Simulation summary

With PBEsol, we obtain for a neutral Ni monovacancy in Mo1 Ni3 in P63/mmc (24 atoms per supercell) a DOS near EF (about ±0.4 eV) of 1.074 states/eV per atom.